Simulation summary

| Crystal | Symmetry | Case | Functional | Remark | Result |
|---|---|---|---|---|---|
| pristine Mo(110) surface | - | reaction BH3 → BH2* + H* (dissociative adsorption), A = 1.12 nm² per surface cell | transition-state theory on r2SCAN+rVV10 | this method missed its lab check on barriers | log10 k_ads→TS (k in s⁻¹) at 100 °C 9.6; log10 k_ads→TS (k in s⁻¹) at 200 °C 10.5; log10 k_ads→TS (k in s⁻¹) at 300 °C 11.1; log10 k_ads→TS (k in s⁻¹) at 400 °C 11.5 |
| wurtzite AlN with Ge on 12.5% of the cation sites and compensating vacancies on 4.17% of the cation sites | - | stress-free, one quasi-random Al40Ge6N48 cell | HSE06 hybrid DFT | the same calculation in r2SCAN+rVV10 missed its lab check | kt² 6.8 % |
| an isolated pair of neutral Fe and Cd atoms | - | lowest electronic state found, relative to the separate atoms | scalar-relativistic r2SCAN | not checked against measurements | energy relative to the separated atoms at R = 0.7 Å 586.0 eV; energy relative to the separated atoms at R = 0.8 Å 348.9 eV; energy relative to the separated atoms at R = 0.9 Å 219.3 eV; energy relative to the separated atoms at R = 1 Å 142.2 eV; energy relative to the separated atoms at R = 1.1 Å 93.03 eV; energy relative to the separated atoms at R = 1.2 Å 61.49 eV |
| wurtzite aluminum nitride | P63mc, no. 186 | yttrium incorporated on the aluminum sublattice (Y_Al), dopant-favourable growth limit, (Δμ_Y, Δμ_Al) = (-1.03, -0.37) eV with respect to the elements | r2SCAN with HSE06 band edges + a polaron self-interaction correction | not converged with the cell's size; not checked against measurements | defect formation energy of the +1 charge state for EF at the valence band edge 1.67 eV |
| gaseous IrCl(PF3)2 | - | name: chlorobis(trifluorophosphine)iridium | ωB97X-D3(BJ) | - | Hirshfeld atomic charge of Ir -0.06 e; Hirshfeld atomic charge of Cl -0.20 e; Hirshfeld charge on each trifluorophosphine ligand 0.13 e |
| gaseous AlHMe | - | name: hydrido(methyl)aluminium | ωB97X-D3(BJ) | - | energy of zero-point vibrations 1.101 eV; lowest normal-mode frequency (harmonic) 119 cm-1; highest harmonic frequency 3148 cm-1 |
| interstitial N2 in amorphous InGaZnO_x (In:Ga:Zn = 1:3:2) | - | site next to a void, relaxing at q = 0 to an N2 molecule with no N–metal bonds, Fermi level at the CBM, referenced to gas-phase N2 | DD-PBE0 | a learned potential made the glass; not checked against measurements; without dispersion; one site in one model | E_form, charge state 0 1.50 eV |
| a-In–Ga–Zn–O with cation ratio In:Ga:Zn = 3:2:1 | - | O atom (bonded to 4 In; 3.21 Å from the defect) at interstitial H (charge -1; as H on metal; nearest metals In at 1.9 Å, In at 2.0 Å, Ga at 2.8 Å, Ga at 3.0 Å and In at 3.5 Å) | r2SCAN meta-GGA | such values missed their lab check; a learned potential made the glass; the structure isn't a minimum in HSE06; usually not the lowest form at this charge | ¹⁷O quadrupolar coupling constant C_Q 3.03 MHz; asymmetry ηQ of the quadrupole coupling tensor 0.34 |
| nickel monosilicide | Pnma, no. 62 | fluorine trapped by the nickel vacancy, fluorine with 2 Si in its first coordination shell | r2SCAN meta-GGA | not checked against measurements | binding energy of interstitial fluorine to the vacancy excluding ZPE (positive for attraction) 1.85 eV; E_bind(F_i–vacancy) incl. ZPE (attraction positive) 1.87 eV |
| electron-impact fragmentation of RuHCl2 gas into the cation RuHCl⁺ and the atomic anion Cl⁻ | - | - | r2SCAN-D4//ωB97X-D3(BJ) | not checked against measurements | thermodynamic threshold (T = 0 K) 8.88 eV |
| isolated neutral Cs–Hg diatomic system | - | cesium projectile, mercury target at rest, energies in the laboratory system, classical scattering by the repulsive branch of the lowest state identified | scalar-relativistic r2SCAN | not checked against measurements | Sn at 166 eV 489 eV Å²; Sn at 499 eV 955 eV Å²; Sn at 1663 eV 1860 eV Å²; Sn at 4988 eV 3120 eV Å² |
| gas-phase reaction SeMeF → SeMe + F | - | - | PBE0-D3(BJ) | - | Se-L bond length in the reactant (L = leaving ligand, bound through F) 1.761 angstrom; total Wiberg-Mayer bond order to the dissociating ligand 0.74; k_rel (relaxed force constant) of the bond undergoing dissociation 399 N/m; Q_Bader(L), L = leaving ligand, reactant geometry -0.63 e; ΔE_elec for dissociation into unrelaxed fragments 348 kJ/mol |
| α-arsenic tritelluride | C2/m, no. 12 | interstitial oxygen (O_i) | HSE06 hybrid DFT | this charge state isn't settled | shortest O–As bond length, q = 0 1.73 angstrom; shortest O–As bond length, q = -1 1.67 angstrom |
| threefold-coordinated Si with back bonds to one Ge, one O and one Si near the interface of HfO2/SiO2 on Si-strained Si0.75Ge0.25(001) | - | 0.6 Å into the Si0.75Ge0.25 from interface 1, the upper (001) face of Si0.75Ge0.25 against SiO2, total charge +1, reaction: Si-H + H on an anion → bare Si + H2 | r2SCAN meta-GGA | one path at one site in one model; the same calculation in HSE06 missed its lab check | transition-state energy relative to an isolated neutral dangling bond, gas-phase H2 and a hole at the valence-band maximum of Si0.75Ge0.25 0.33 eV; ΔE of the final state (reference: dangling bond alone at q = 0, free H2, one hole at the Si0.75Ge0.25 VBM) 0.03 eV |
| orthorhombic (Pca2_1) Hf0.5Zr0.5O2(001) ferroelectric capacitor with W(110) electrodes at zero bias | - | 8 cation planes thick, ordered alloy, bcc W strained to fit the film, abrupt single-domain model, polarization counted from cubic fluorite, with 1/6 O removed for each outermost cation at its top interface, polarized toward the top interface | RPBE on r2SCAN+rVV10 geometries | not checked against measurements | top-interface n-type SBH change from its stoichiometric value -0.14 eV |
| splitting of adsorbed BHN(C(CH3)(NCH3))(CH3) into surface-bound BH and N,N'-dimethylacetamidinate fragments on the (111) face of nickel | - | Me-amd: N,N'-dimethylacetamidinate | rev-vdW-DF2 | not checked against measurements | ΔrE for separately adsorbed species 0.54 eV |
| reaction 3 [AlCl3]2(g) + 1/2 [ScI3]2(g) + 6 H2(g) → Al3Sc(s) + 3 AlCl2I(g) + 12 HCl(g) | - | - | RPBE//rev-vdW-DF2 | this method missed its lab check, putting depositions too far uphill | E_elec(products) − E_elec(reactants) 14.72 eV; Gibbs free energy change at 200 °C for gaseous reactants and products each at 1 bar 10.50 eV; Gibbs free energy change at 300 °C for gaseous reactants and products each at 1 bar 9.65 eV; Gibbs free energy change at 400 °C for gaseous reactants and products each at 1 bar 8.82 eV |
| Zn adatom on Ru(0001) | - | - | RPBE//rev-vdW-DF2 | the same calculation in rev-vdW-DF2 missed its lab check | surface binding energy of the adsorbate, Eb (negative if bound) -1.18 eV; formation energy relative to Zn(s) -0.45 eV |
| β-Si3N4(0001) surface with OH and NH densities of 6.0 and 6.0 nm⁻², respectively | - | reaction O-H* + HfCl4 → O-HfCl3* + HCl at a full inhibitor layer of bis(dimethylamino)dimethylsilane (bound by SiMe2(NMe2)2 + H* → SiC4H12N* + C2H7N; 2.0 per nm²), A = 1.50 nm² per cell | optB88-vdW//r2SCAN+rVV10 | not checked against measurements; the slab has a lower form | transition-state energy relative to the separated reactants 0.58 eV; barrier height measured from the adsorbed state 1.45 eV; ΔETS, inhibited minus uninhibited surface, each at its best site 0.51 eV; ΔEr for forming the adsorbed products from the non-interacting reactants 0.50 eV; reaction energy including product desorption, relative to the separated reactants 0.59 eV |
| InGaZnO4 with an amorphous structure | - | Zn atom (bonded to 4 O; 2.86 Å from the defect) at an O vacancy holding one H (charge -1; as H on metal; the missing O was bonded to 3 In and 1 Zn; nearest metals In at 2.1 Å, Zn at 2.3 Å, In at 2.5 Å, In at 2.8 Å and Ga at 3.0 Å) | HSE06 on r2SCAN geometries | such values missed their lab check; a learned potential made the glass; it may ionize in a larger cell; metals trap two of the electrons, and in HSE06 such forms are almost never as stable as charge +1; includes a lasting rearrangement of the glass | QCC C_Q for Zn-67 18.6 MHz |
| Si(110) covered with hydrogen except at the reacting site | - | band of the Si-H stretch of SiH bonded to three Si (one mode per cell) at the reacting site before the step SiH3CH3(g) → SiH2CH3* + H* (at two bonded surface atoms (bare Si and bare Si)), in-plane cell area of 1.3 nm² | DFT (PBEsol) | - | mean bond distance of the stretching bonds 1.507 angstrom |
| zinc blende Ge0.5Si0.5 | F-43m, no. 216 | hafnium incorporated on the silicon sublattice (Hf_Si), ordered cell, neutral defect density 1e20 cm⁻³ | r2SCAN + T-matrix and Boltzmann transport | this method missed its lab check; the real, disordered material conducts heat much less well | relative reduction in κph (300 K) 76 %; defect-induced thermal resistivity at 300 K 25 m K/kW |
| acid dissociation equilibrium [CeCl(H2O)7]³⁺ ⇌ [CeCl(OH)(H2O)6]²⁺ + H⁺ in water | - | - | ωB97M-V/C-PCM//B3LYP-D4 with no outer waters and a literature proton hydration energy | the same calculation in ωB97M-V/SMD missed its lab check | acid ionization constant (pK_a) at 25 °C -18.4 |
| adsorbed CF on bare Rh(111) | - | adsorbed without dissociation, 1.01/nm² | vdW-DF2 | - | minimum C-Rh distance between adsorbate C and surface Rh 2.01 angstrom |
| (0001)-oriented GaN with OH (θ = 0.75) and H2O (θ = 0.25) preadsorbed on separate top Ga atoms, plus HCl adsorbed at an areal density of 3.8 × 10¹⁴ cm⁻² | - | removal of one surface atom as NH3(g), surface area of 1.05 nm² per cell | HSE06//r2SCAN+rVV10 | not checked against measurements; a rebuilt layer, which a real surface needn't reach; an upper bound; the polar slab has an unscreened field; the starting surface has a lower form | energy cost of removal at the easiest site found, with any ligands abstracted from the surface 2.12 eV |
| gas-phase reaction e + PH2(NH2) → PH(NH2) + H⁺ + 2e | - | - | B2GP-PLYP-D3(BJ)//ωB97X-D3(BJ) | not checked against measurements; a structure keeps a stray imaginary mode | thermodynamic threshold (T = 0 K) 16.66 eV |
| elementary step MoO(NH3)Cl3* → MoO(NH2)Cl3* + H* on β-Mo2N(001) (Mo/N termination) | - | - | harmonic transition-state theory on RPBE//rev-vdW-DF2 | - | log10 k_fwd (s⁻¹) at 200 °C -1.3; log10 k_fwd (s⁻¹) at 300 °C 1.1; log10 k_fwd (s⁻¹) at 400 °C 2.8; log10 kb (s⁻¹ per site, unit coverages) at 300 °C -0.5 |
| gaseous ZrCp2Me⁺ | - | singlet, cation of: bis(cyclopentadienyl)(methyl)zirconium | ωB97X-D3(BJ) | - | energy of zero-point vibrations 5.611 eV |
| pseudomorphic Nb/Ir(110) | - | - | RPBE | the same calculation in r2SCAN+rVV10 missed its lab check on wetting | energy per atom to add ML 1, referenced to strain-free bulk metal (negative if wetting) -0.98 eV; ΔE per atom for adding monolayer 2 from unstrained bulk metal 0.33 eV; ΔE per atom for adding monolayer 3 from unstrained bulk metal 0.17 eV; change in surface free energy from the first ML at 0 K, with the metal chemical potential set to the bulk metal -1.46 J m-2; average energy per atom to desorb the whole first monolayer as free atoms 7.36 eV; subsurface burial energy of the first monolayer, per atom (negative if burial is favored) -0.51 eV |
| isolated neutral Ge–Au diatomic system | - | most stable electronic state found within the spin-unrestricted approach | scalar-relativistic r2SCAN | spin-contaminated, so the true ground state's may differ | excess of α over β electrons at an interatomic distance of 0.35 Å 1 |
| reaction of the HF2⁻ anion with Hf(OH)3–OHf(OH)3 (model compound for HfO2) that cleaves the Hf–O linkage in water | - | explicit solvation by 3 extra H2O, etchant conc. 1 M, alternate mechanism to the lowest found, via initial addition of the new ligand to the metal | PBE0-D3(BJ)/SMD//B3LYP-D4 | this method missed its lab check; the metal has fewer neighbors than in many solids, so may react far more easily than its film; the metal may hold too few waters; ωB97M-V's barriers on metals are below measured ones; forms with a further bridge, which can be much lower, were left out | ΔG‡ at 25 °C (maximum rise in G from the reactants or any prior minimum) 43.3 kJ/mol |
| P21/c Hf0.5Zr0.5O2 with 3.12% of the cations replaced by Ba, charge-balanced by O vacancies at 1.56% site concentration | - | film constrained in plane to the (111) net of the polar phase, biaxially strained by +2%, own lowest-energy orientation, alloy modeled by one Zr16Hf15BaO63 SQS | r2SCAN+rVV10 | - | mean Born dynamical charge of Ba 2.89 e; mean Born dynamical charge of Hf 5.19 e; mean Born dynamical charge of Zr 5.25 e; mean Born dynamical charge of O -2.62 e |